{"formula": "(101̄0) slab in vacuum with 6 cation layers cleaved from bulk wurtzite ZnO (space group P6_3mc)", "case": "double-sided adsorption, 1 NH₃ per side per (2×1) cell of 34 Å²", "xc": "PBEsol on r²SCAN+rVV10 geometries", "remark": "not checked against measurements; sensitive to the arrangement of H", "unsigned vacuum potential jump ΔV_vac between opposite faces [eV]": 0.02}